At the vdW-DF-cx level, Bi substituting for Ge (next to 3 Hf and 6 Ru) in HfRuGe (space group Cc) (1 in 12) (remark: doubtful: it includes the strain energy of another functional's geometry) shows a substitution energy of 2.28 eV. At the MACE-MPA-0 (machine-learned potential) level, $\mathrm{Pb_{Tl}}$ in cubic thallium platinum oxide (Tl$_{2}$Pt$_{2}$O$_{7}$) (space group No. 227) (1 of 8 replaced) shows a substitution energy of -0.88 eV. At the PBEsol+D3 level, $\mathrm{Ge_{In}}$ (next to 1 As and 3 P) in trigonal In$_{2}$Ga$_{4}$PAs$_{5}$ (space group No. 156) (1 of 8 replaced) (remark: doubtful: it includes the strain energy of another functional's geometry) shows a substitution energy of 0.84 eV. According to SevenNet-l3i5 (machine-learned potential), C substituting for N (site 3 of 4) in Y3Sc3In2N8 (space group R-3m) (1 in 24) has a substitution energy of 2.35 eV.